DFT results

The (Zn(Ga) + Fe(Ga)) complex in β-Ga₂O₃ in C2/m (charge -1, spin 5/2, on the Ga site with 4 O at a mean 1.84 Å and the Ga site with 6 O at a mean 2.00 Å, about C1 symmetry, nucleus: O with 3 Ga at 1.86 to 2.08 Å and 1 Fe at 2.07 Å, 2.07 Å from the atom with the most spin) was studied in PBEsol on HSE06 geometries, where its isotropic ¹⁷O HFCC equals -10.1 MHz, its ¹⁷O anisotropic hfi parameter (A∥ − a)/2 equals -3.00 MHz, its quadrupolar coupling constant χ of oxygen-17 equals -2.76 MHz and its integrated spin magnetization in the atom's Voronoi volume equals 0.097 electrons.
Tc on Hf's site in monoclinic HfO2 in P21/c (charge -1, spin 1, about C1 symmetry, nucleus: O with 1 Tc at 2.00 Å and 2 Hf at 2.04 to 2.07 Å, 2.0 Å from the atom with the most spin) was studied in DD-PBE0 on HSE06 geometries, where its isotropic ¹⁷O HFCC equals -1.21 MHz, its ¹⁷O anisotropic hfi parameter (A∥ − a)/2 equals -3.36 MHz, its quadrupolar coupling constant χ of oxygen-17 equals -2.33 MHz and its integrated spin magnetization in the atom's Voronoi volume equals 0.065 electrons.
Within DD-PBE0 on HSE06 geometries, Ni on Ti's site in tetragonal SrTiO3 in I4/mcm (charge -1, spin 1/2, about C1 symmetry, nucleus: O with 1 Ni at 1.92 Å, 1 Ti at 1.92 Å and 4 Sr at 2.66 to 2.79 Å, 1.92 Å from the atom with the most spin) (remark: some of the distortion may be the host's own) is found to have an isotropic ¹⁷O HFCC of -11.1 MHz, a ¹⁷O anisotropic hfi parameter (A∥ − a)/2 of 0.99 MHz, a quadrupolar coupling constant χ of oxygen-17 of -5.13 MHz and an integrated spin magnetization in the atom's Voronoi volume of -0.014 electrons.
The (Vac(Al) + Zn(Al)) complex in sapphire (Al₂O₃) (charge -1, spin 3/2, about C1 symmetry, nucleus: O with 4 Al at 1.86 to 2.07 Å, 4.86 Å from the atom with the most spin) was studied in PBEsol on HSE06 geometries (remark: the ground state is unsure), where its isotropic ¹⁷O HFCC equals -8.12 MHz, its ¹⁷O anisotropic hfi parameter (A∥ − a)/2 equals -7.91 MHz, its quadrupolar coupling constant χ of oxygen-17 equals 3.15 MHz and its integrated spin magnetization in the atom's Voronoi volume equals 0.145 electrons.
Within DD-PBE0 on HSE06 geometries, the (N(O) + B(Mg)) complex in MgO (charge -1, spin 1/2, about Cs symmetry, nucleus: O with 5 Mg at 1.95 to 2.05 Å, 2.81 Å from the atom with the most spin) (remark: this charge is never the stable one) is found to have an isotropic ¹⁷O HFCC of -31.6 MHz, a ¹⁷O anisotropic hfi parameter (A∥ − a)/2 of -4.34 MHz, a quadrupolar coupling constant χ of oxygen-17 of 1.73 MHz and an integrated spin magnetization in the atom's Voronoi volume of 0.036 electrons.
Within DFT-HSE06, the (F(O) + F(O)) complex in quartz-type GeO₂ (charge +1, spin 1/2, about C1 symmetry, nucleus: O with 2 Ge at 1.74 to 1.76 Å, 3.07 Å from the atom with the most spin) (remark: this charge is never the stable one) is found to have an isotropic ¹⁷O HFCC of -16.1 MHz, a ¹⁷O anisotropic hfi parameter (A∥ − a)/2 of -2.95 MHz, a quadrupolar coupling constant χ of oxygen-17 of -7.44 MHz, a η_Q of 0.55, an integrated spin magnetization in the atom's Voronoi volume of 0.027 electrons and a s contribution to the site's PAW-sphere spin magnetisation of 0.002 electrons.
Within DFT-HSE06, Mg on In's site next to interstitial F in bixbyite In2O3 in Ia-3 (charge -1, spin 1/2, on the In site with 6 O at a mean 2.18 Å, about C1 symmetry, nucleus: O with 1 Mg at 2.01 Å and 2 In at 2.18 to 2.26 Å, with the most spin) (remark: a lower, rearranged state exists) is found to have an isotropic ¹⁷O HFCC of -49.7 MHz, a ¹⁷O anisotropic hfi parameter (A∥ − a)/2 of -131 MHz, a quadrupolar coupling constant χ of oxygen-17 of -14.1 MHz, a η_Q of 0.08, an integrated spin magnetization in the atom's Voronoi volume of 0.878 electrons and a s contribution to the site's PAW-sphere spin magnetisation of 0.013 electrons.
The (N(O) + Ge(Y)) complex in cubic O₃Y₂ in Ia3̄ (charge +1, spin 1/2, on the Y site with 6 O at a mean 2.28 Å, about C1 symmetry, nucleus: O with 4 Y at 2.25 to 2.32 Å, 3.12 Å from the atom with the most spin) was studied in r2SCAN on HSE06 geometries (remark: in a test radical the isotropic part was over 25% off the all-electron value), where its isotropic ¹⁷O HFCC equals -2.25 MHz and its ¹⁷O anisotropic hfi parameter (A∥ − a)/2 equals -1.98 MHz.